Crystal, Functional, Remark, Result
substitutional Cd on the B site next to V_N in suspended monolayer h-BN, HSE, "depends on the cell's size; a lower bound, as the guest's own compounds aren't counted; not checked against measurements", "defect formation energy in the neutral charge state, B-rich limit, hcp Cd reference 6.98 eV; defect formation energy in the neutral charge state, N-rich limit, hcp Cd reference 6.98 eV"
adatom of N on free-standing monolayer ZrNCl (β), HSE, the same atoms are lower as another defect; not checked against measurements, E^f[D^0] with N₂(g) as the reservoir 5.12 eV
F-for-Se substitution in suspended single-layer SnSe with puckered (phosphorene-like) structure, r²SCAN+rVV10, "a lower bound, as the guest's own compounds aren't counted; not checked against measurements", "formation energy of the neutral defect under Sn-rich conditions, with μ_F referenced to F₂ gas -2.17 eV; formation energy of the neutral defect under Se-rich conditions, with μ_F referenced to F₂ gas -1.52 eV"
In_Se point defect in suspended monolayer 1T-PtSe₂, rev-vdW-DF2, "depends on the cell's size; a lower bound, as the guest's own compounds aren't counted; not checked against measurements", "neutral defect formation energy under Pt-rich conditions, with μ_In referenced to solid In 1.13 eV; neutral defect formation energy under Se-rich conditions, with μ_In referenced to solid In 1.57 eV"
substitutional Al on the P site in freestanding single-layer black phosphorus, r²SCAN+rVV10, not checked against measurements, "formation energy when neutral (from fcc Al and black P) 0.32 eV; formation energy of the neutral defect, with P referenced to the monolayer and other species to their elemental phases 0.41 eV"
Co on Mo's site beside an adatom of H in free-standing monolayer 2H-MoS2, r²SCAN+rVV10, "a lower bound, as the guest's own compounds aren't counted; not checked against measurements", "energy to form the neutral defect at the Mo-rich limit, taking Co from its hcp phase and H from gaseous H₂ 3.65 eV; energy to form the neutral defect at the S-rich limit, taking Co from its hcp phase and H from gaseous H₂ 0.87 eV"
Fe on Te's site in free-standing monolayer 2H-MoTe2, rev-vdW-DF2, not checked against measurements, "neutral defect formation energy, μ_Fe from bcc Fe, μ_Te from solid Te 3.23 eV"